{"compound": "SiGe (F-43m) with Sb on 0.926% of the Ge sites (2.2×10²⁰ cm⁻³)", "system": "ordered alloy, periodic array of neutral dopants, at the undoped r2SCAN lattice, site symmetry -43m", "method": "r2SCAN meta-GGA", "remark": "not checked against measurements", "mean nearest-neighbor distance of Sb [Å]": 2.573, "displacement of Sb from the lattice site [Å]": 0.00, "mean nearest-neighbor distance of the replaced atom in the undoped host [Å]": 2.402}
{"compound": "ZnO (hexagonal, P63mc) with 2.78% Sb occupancy on the Zn site (1.2×10²¹ cm⁻³)", "system": "r2SCAN cell size and shape kept as before doping, periodically spaced neutral dopants, local point group 3m", "method": "r2SCAN meta-GGA", "remark": "not checked against measurements; another form is close in energy, and other methods may prefer it", "mean nearest-neighbor distance of Sb [Å]": 2.161, "shortest nearest-neighbor distance of Sb [Å]": 2.040, "longest nearest-neighbor distance of Sb [Å]": 2.524, "displacement of Sb from the lattice site [Å]": 0.17, "mean nearest-neighbor distance of the replaced atom in the undoped host [Å]": 1.973, "mean linear lattice strain if the cell were freed [%]": 0.495}